{"formula": "bare GaP(110)", "case": "etch step *GaF2 + F2(g) → *GaF2-F + F (on 1 P), where F is shared with Ga (F2 splitting its F-F bond; once the site has reacted with 2 F2), 1.25 nm² cell", "xc": "r2SCAN+rVV10", "remark": "the molecule first splits at other atoms; the saddle covers only a later part of the step; charges from the smooth valence density", "sum of the Bader charges of the atoms from the gas phase at the TS [e]": -1.54}
{"formula": "(11-20) face of 4H-SiC terminated by hydrogen", "case": "reaction AlCH3(g) + H* → AlH(CH3)* (insertion in a surface bond) at a surface Si atom, 1.07 nm² cell", "xc": "r2SCAN+rVV10", "remark": "charges from the smooth valence density", "summed Bader charge of the atoms from the gas phase at the TS [e]": 0.80, "q_Bader of the atoms that came from the gas, with the products adsorbed [e]": 1.32}
{"formula": "β-Si3N4(0001) surface without terminating groups", "case": "etch step PF3(g) → F (on 1 Si) + PF2 (on 1 N and 1 Si) (PF3 breaking its P-F bond), 1.50 nm² cell", "xc": "r2SCAN+rVV10", "remark": "the saddle covers only a later part of the step; the surface is metastable, as it has a lower form; charges from the smooth valence density", "sum of the Bader charges of the atoms from the gas phase at the TS [e]": 0.00}
{"formula": "bare (110)-oriented InP substrate", "case": "etch step *PH + HF(g) → F (on 1 In) + *PH-H (HF splitting its H-F bond; once the site has reacted with 1 HF), 1.47 nm² cell", "xc": "r2SCAN+rVV10", "remark": "the saddle covers only a later part of the step; charges from the smooth valence density", "sum of the Bader charges of the atoms from the gas phase at the TS [e]": -0.36}
{"formula": "bare (10-10)-oriented GaN substrate", "case": "etch step SOCl2(g) → Cl (on 1 Ga) + SOCl (on 1 Ga and 1 N) (SOCl2 breaking its S-Cl bond), 0.99 nm² cell", "xc": "r2SCAN+rVV10", "remark": "a lower product lies off this path; charges from the smooth valence density", "Σq_Bader (gas-derived atoms, products adsorbed) [e]": -0.33}
{"formula": "bare GaSb(110)", "case": "etch step *GaCl + HCl(g) → *GaCl-Cl + H (on 1 Sb) (HCl splitting its H-Cl bond; once the site has reacted with 1 HCl), 1.58 nm² cell", "xc": "r2SCAN+rVV10", "remark": "the saddle covers only a later part of the step; charges from the smooth valence density", "sum of the Bader charges of the atoms from the gas phase at the TS [e]": -0.24}